Simulation summary

optB88-vdW gives neutral antisite antimony on the selenium sublattice (6-fold site) in Sb2Se (space group P-3m1) (Sb-rich environment, 36 atoms per supercell) (remark: doubtful: it includes the strain energy of another functional's geometry) a defect formation energy of 0.65 eV.